Task: estimate the HSE06-D3(BJ) result for the band of the antisymmetric N-H stretch of weakly hydrogen-bonded NH2 bonded to Hf and Si (one mode per cell) at the reacting site after the step N-H* + HfCl4 → N-HfCl3* + HCl on α-cristobalite SiO₂(101) at a coverage of 4.9 NH₂ nm⁻² (cell area 1.6 nm²) (remark: not checked against measurements; one of several forms of this termination; the product may have lower forms).
Answer: infrared intensity I_⊥ (per cell, field perpendicular to the surface plane) 11 km/mol